Calculated properties

LaC$_{8}$ (space group P6/mmm), (10-11) face, 12.7 Å film by HISS+SOC => computed band gap 0.00 eV
Fe$_{23}$RuSi$_{4}$ (space group R3m) by r2SCAN+rVV10 => density of states within about 0.4 eV of the Fermi level 0.589 states/eV per atom, spin polarisation near the Fermi level -35.13 %, largest spin moment on one atom 2.751 μB
YNiAl$_{4}$Ge$_{2}$ (space group R-3m), (11-20) face, 6.1 Å film by DFT-PBEsol => work function 4.29 eV
Cu4MnNiGe2S8 (space group Amm2) by PBEsol+DMFT => largest lasting moment of a d shell in the paramagnet 4.341 μB, largest instantaneous moment of a d shell 4.401 μB
ZrPtNi$_{3}$Pd (space group R3m) by DFT (LDA) => formation energy -0.51 eV per atom
Ta4PdIr11 (space group Ama2), far pair by MACE-MPA-0 (machine-learned potential) => interaction energy of the pair (negative for attraction) -0.052 eV
NbAs$_{2}$ (space group C2/m), tungsten on the niobium site, 1 in 16 by DFT (r2SCAN) => lattice constant a 9.347 Å, lattice constant b 3.423 Å, lattice constant c 7.820 Å, mean distance from the doped site to its 11 nearest neighbours 2.838 Å, change in volume per atom -0.428 %
Zr3RuRh2 (space group P-3m1), (10-10) surface, 4.0 Å film by hybrid DFT (HSE06) => density of states within about 0.2 eV of the Fermi level 0.564 states/eV per atom
Al$_{4}$NPAs$_{2}$ (space group I-42m) by hybrid DFT (HSE06) => electron effective mass 0.23 electron masses
Mg$_{4}$Pt$_{5}$Al (space group P4/mmm), indium on the aluminum site, 1 in 4 by PET-OMat-S (machine-learned potential) => substitution energy 1.87 eV
CsNaTe (space group P4/nmm), (100) face, 13.1 Å film by hybrid DFT (HSE06) => computed band gap 2.46 eV
Nb$_{5}$B$_{2}$P (space group I4/mcm), selenium on the phosphorus site, 12.5% Se by DFT (r2SCAN) => density of states within about 0.4 eV of the Fermi level 0.271 states/eV per atom
ZrTi$_{2}$H$_{4}$ (space group Fd-3m) by DFT (r2SCAN) => lattice constant a 8.125 Å
TaMo$_{15}$ (space group Pm-3m), niobium on the molybdenum site (site 2 of 4), 1 in 30 by r2SCAN+SOC => density of states within about 0.4 eV of the Fermi level 0.519 states/eV per atom
Ba$_{2}$LaNbO$_{6}$ (space group C2/m), antimony on the niobium site, 1 in 4 by vdW-DF (remark: doubtful: it includes the strain energy of another functional's geometry) => substitution energy 5.75 eV
TiVO$_{4}$ (space group P2$_{1}$/m), (010) face, 3.7 Å film by DFT-PBEsol => electron affinity 4.59 eV
TaS$_{2}$ (space group R-3m), scandium on the tantalum site, 1 in 8 by r2SCAN+D3(BJ) (remark: doubtful: it includes the strain energy of another functional's geometry) => substitution energy -1.99 eV
C15 RbBi$_{2}$, indium on the bismuth site, 1 in 16 by DFT (r2SCAN) (remark: doubtful: the k-mesh, or the interpolation on it, may be too coarse) => substitution energy 0.48 eV
Sr$_{2}$ScIr$_{4}$Ge$_{3}$ (space group P-4m2), indium on the germanium site (4-fold site), 1 in 12 by SOGGA => substitution energy 0.05 eV
Cu$_{2}$Zn$_{3}$ (space group Fdd2), (100) face, 8.7 Å film by PET-OMAD-S (machine-learned potential) => surface energy 1.07 J/m²
Ca$_{2}$Pd$_{2}$Bi (space group P4/mbm), (100) face, 3.9 Å film by rev-vdW-DF2 => computed band gap 0.00 eV
YInSe$_{3}$ (space group P3m1), sheet, 2 layers by DFT (LDA) (remark: doubtful) => work function 6.89 eV
TaSn$_{3}$S$_{2}$Se$_{6}$ (space group P3m1), neutral selenium vacancy defect (site 1 of 6), 48-atom cell by DFT (LDA) (remark: doubtful: the average over energy may be far from the value at the Fermi level itself, and can even change the other way) => density of states within about 0.4 eV of the Fermi level 0.180 states/eV per atom
Pd$_{2}$In$_{3}$ (space group P-3m1), niobium on the palladium site, 1 in 12 by r2SCAN+rVV10 (remark: doubtful) => substitution energy 2.52 eV